gaseous MoOF2, name: difluorooxomolybdenum; B2GP-PLYP-D3(BJ)//ωB97X-D3(BJ) (remark: not checked against measurements); vertical IP: 9.95 eV; adiabatic ionization energy: 9.41 eV; electron affinity at the fixed neutral geometry: 1.55 eV; electron affinity (adiabatic): 1.66 eV; anion vertical electron detachment energy (VEDE): 1.72 eV
gaseous SbH2(tBu), name: (tert-butyl)dihydridoantimony; B2GP-PLYP-D3(BJ)//ωB97X-D3(BJ) (remark: not checked against measurements); vertical IP: 8.64 eV; adiabatic ionization energy: 8.15 eV
gaseous SiMeI3, name: triiodo(methyl)silane; ωB97M-V//ωB97X-D3(BJ) (remark: not checked against measurements); vertical IP: 9.37 eV; adiabatic IP (cation undergoes rearrangement): 9.02 eV; electron affinity at the fixed neutral geometry: 0.11 eV; electron affinity (adiabatic): 1.30 eV; anion vertical electron detachment energy (VEDE): 2.44 eV
gaseous In(acac), name: (acetylacetonato)indium; r²SCAN-D4//ωB97X-D3(BJ) (remark: not checked against measurements); vertical IP: 8.20 eV; adiabatic ionization energy: 7.87 eV
gaseous GeMe3(CF3), name: trimethyl(trifluoromethyl)germane; r²SCAN-D4//ωB97X-D3(BJ) (remark: not checked against measurements); vertical IP: 10.19 eV; adiabatic ionization energy: 9.16 eV
gaseous Ir(MeCp)(cod), name: (1,5-cyclooctadiene)(methylcyclopentadienyl)iridium; PBE0-D3(BJ)//ωB97X-D3(BJ) (remark: not checked against measurements); vertical IP: 6.96 eV; adiabatic ionization energy: 6.53 eV
gaseous GaCl2(NC4H8), name: dichloro(pyrrolidino)gallium; B2GP-PLYP-D3(BJ)//ωB97X-D3(BJ); vertical IP: 8.71 eV
gaseous HfPh(OMe)3, name: trimethoxo(phenyl)hafnium; r²SCAN-D4//ωB97X-D3(BJ) (remark: not checked against measurements); vertical IP: 8.19 eV; adiabatic IP (cation undergoes rearrangement): 7.63 eV